Calculated properties

[HSE06 at r²SCAN's lattice] AlN, P_Al, C3v-symmetric defect, net charge 0: average distance between the defect P atom and 3 neighboring N atoms = 1.768 angstrom